Calculated properties

Crystal	Space group	System	Functional	ΔE_sub [eV]
Pb₄S₂Se₃Sn	R3m, no. 160	P on the Se site (site 3 of 3), 1 out of 12	PET-MAD-S 1.6 (machine-learned potential)	1.21